With DFT-HSE06, we obtain for the (100) surface of BaAg3Sb2 [C2/m] (7.9 Å film) (remark: doubtful: it includes the strain energy of another functional's geometry) a γ_surf of 0.65 J m⁻². Calculations on the (100) Fe7Ir surface [I4/mmm] (10.1 Å thick layer) with DFT-HSE06 (remark: doubtful: it includes the strain energy of another functional's geometry) yield a γ_surf of 2.30 J m⁻². With DFT-PBEsol, we obtain for the (11-20) UCu2As2 surface [P-3m1] (4.0 Å thick layer) a γ_surf of 1.12 J m⁻². Calculations on the (100) Na2AgAsS4 surface [I-4] (7.0 Å thick layer) with SevenNet-l3i5 (machine-learned potential) yield a γ_surf of 0.14 J m⁻². Calculations on the (101) Y2ScAu2 surface [P4/mbm] (11.8 Å thick layer) with HSE12 (remark: doubtful: it includes the strain energy of another functional's geometry) yield a γ_surf of 1.21 J m⁻². Calculations on the (110) AgCu5 surface [P4/mmm] (5.6 Å thick layer) with DFT (LDA) (remark: doubtful: it includes the strain energy of another functional's geometry) yield a γ_surf of 2.08 J m⁻². With HSE03, we obtain for the (110) surface of Zr4TiN5 [I4/m] (20.1 Å film) (remark: doubtful: it includes the strain energy of another functional's geometry) a γ_surf of 2.28 J m⁻². With r2SCAN+D3(BJ)-ATM, we obtain for the (010) In2TeMoO8 surface [Cmmm] (3.5 Å thick layer) a γ_surf of 0.93 J m⁻². With DFT (LDA), we obtain for the (11-20) ordered In0.25Al0.75P0.5Sb0.5 surface [R3m] (10.5 Å thick layer) (remark: doubtful: it includes the strain energy of another functional's geometry) a γ_surf of 0.68 J m⁻². Calculations on the (11-20) LaAgPb surface [P6_3mc] (4.9 Å thick layer) with DFT-PBEsol yield a γ_surf of 1.01 J m⁻². Calculations on the (110) TaAu2Cu surface [P4/mmm] (8.2 Å thick layer) with DFT-HSE06 (remark: doubtful: it includes the strain energy of another functional's geometry) yield a γ_surf of 1.65 J m⁻². With DFT-r2SCAN, we obtain for the (11-20) YScAl2N4 surface [R3m] (7.8 Å thick layer) a γ_surf of 2.21 J m⁻². Calculations on the (100) LaIrGeN surface [P4/nmm] (6.0 Å thick layer) with DFT-PBEsol yield a γ_surf of 1.54 J m⁻². Calculations on the (101) surface of Y6In3O2 [I4/mmm] (9.1 Å film) with DFT-HSE06 (remark: doubtful: it includes the strain energy of another functional's geometry) yield a γ_surf of 1.00 J m⁻². Calculations on the (11-20) surface of Zr2WVC4 [R3m] (7.9 Å film) with DFT-HSE06 (remark: doubtful: it includes the strain energy of another functional's geometry) yield a γ_surf of 2.84 J m⁻². With WC, we obtain for the (100) TlIn4I5 surface [Immm] (9.6 Å thick layer) (remark: doubtful: it includes the strain energy of another functional's geometry) a γ_surf of 0.17 J m⁻². With DFT-r2SCAN, we obtain for the (110) CaHfNi2 surface [P4/mmm] (6.8 Å thick layer) a γ_surf of 1.24 J m⁻². Calculations on the (100) LaRuPdSi2 surface [I-4m2] (10.3 Å thick layer) with DFT-HSE06 (remark: doubtful: it includes the strain energy of another functional's geometry) yield a γ_surf of 1.70 J m⁻². Calculations on the (11-20) ordered LiBaP0.5Sb0.5 surface [P-6m2] (9.4 Å thick layer) with DFT-PBEsol yield a γ_surf of 0.67 J m⁻². Calculations on the (11-20) SrAg2Zn surface [R-3m] (9.1 Å thick layer) with DFT-r2SCAN yield a γ_surf of 0.77 J m⁻². Calculations on the (11-20) ordered In0.25Al0.75P0.5As0.5 surface [R3m] (8.0 Å thick layer) with DFT-r2SCAN yield a γ_surf of 0.82 J m⁻². With HISS+SOC, we obtain for the (100) Cu2InSn surface [Pmmn] (8.2 Å thick layer) (remark: doubtful: it includes the strain energy of another functional's geometry) a γ_surf of 0.91 J m⁻². With DFT-HSE06, we obtain for the (10-10) SrAgCu2Sb2 surface [P-3m1] (15.2 Å thick layer) (remark: doubtful: it includes the strain energy of another functional's geometry) a γ_surf of 0.71 J m⁻². With BEEF-vdW, we obtain for the (10-10) MgCu5 surface [R32] (3.9 Å thick layer) (remark: doubtful: it includes the strain energy of another functional's geometry) a γ_surf of 1.28 J m⁻². Calculations on the (10-11) Ir3Zn2 surface [R-3m] (9.4 Å thick layer) with DFT-r2SCAN (remark: doubtful: it includes the strain energy of another functional's geometry) yield a γ_surf of 2.34 J m⁻². With DFT-PBEsol, we obtain for the (11-20) NbV2C2 surface [R-3m] (10.5 Å thick layer) a γ_surf of 3.42 J m⁻². With EAM (force field), we obtain for the (110) FeCo2Al3 surface [P4/mmm] (4.0 Å thick layer) a γ_surf of 1.22 J m⁻². Calculations on the (110) surface of MgInSnBi [P4mm] (14.6 Å film) with r2SCAN+SOC (remark: doubtful: it includes the strain energy of another functional's geometry) yield a γ_surf of 0.35 J m⁻². Calculations on the (110) HfTi2AlN surface [Cmcm] (8.9 Å thick layer) with DFT-r2SCAN yield a γ_surf of 2.44 J m⁻². With rigid-ion Morse (force field), we obtain for the (100) ordered Mg0.25Zn0.75O surface [I4/mmm] (6.4 Å thick layer) a γ_surf of 1.03 J m⁻². Calculations on the (001) Ba2Cu4Zn5 surface [C2/m] (6.2 Å thick layer) with BLYP (remark: doubtful: it includes the strain energy of another functional's geometry) yield a γ_surf of 0.68 J m⁻². Calculations on the (110) BaCaZn surface [P4/mmm] (8.2 Å thick layer) with DFT-r2SCAN yield a γ_surf of 0.46 J m⁻².